DFT results

GGA-PBEsol run on magnesium zinc sulfide MgZn2S3 [R3m], neutral sulfur vacancy defect (next to 1 Mg and 3 Zn), 24-atom cell, from the pure elements finished: defect formation enthalpy ΔH_f = 3.91 eV
GGA-PBEsol run on TaMo intermetallic, film, in (010) orientation,, about 14 Å thick ({110} on the underlying cubic axes), with Nb for the outermost Ta finished: electronic density of states near the Fermi level (within about 0.2 eV) = 0.766 states/eV per atom
r²SCAN run on GeSnO4 [Cmmm], vanadium atom occupying a germanium lattice site, 1 in 4 finished: net spin magnetization integrated over the cell = 1 Bohr magnetons
GGA-PBE run on scandium indium nitride Sc2InN3, film, in (001) orientation,, about 10 Å thick ({110} on the underlying cubic axes) finished: E_vac − E_CBM = 3.03 eV
PBE+D4 run on InSb3S6 [Cm], neutral S-on-Sb antisite (site 2 of 3), 30-atom cell, from the pure elements finished: defect formation enthalpy ΔH_f = 1.44 eV
HSEsol run on B1 lead monosulfide(001), 9.0 Å film finished: calculated direct gap E_g,dir = 1.445 eV [observed: bulk PbS (rocksalt, Fm-3m): smallest direct gap 0.41 eV (300 K, direct)]
vdW-DF run on 1T-chromium ditelluride, 2D sheet, 4 layers finished: electronic density of states near the Fermi level (within about 0.2 eV) = 0.523 states/eV per atom, spin polarization ratio near the Fermi energy = 44.74 %, max. atomic spin moment m_s = 2.757 Bohr magnetons
GGA-PBEsol run on siderite (iron(II) carbonate) [R-3c], nitrogen atom occupying an oxygen lattice site, 16.7% N finished: lattice parameter along the a axis = 4.643 Å, c-axis length = 14.80 Å, average distance from the dopant site to its nearest neighbor = 1.303 Å, relative change in volume per atom = -1.201 %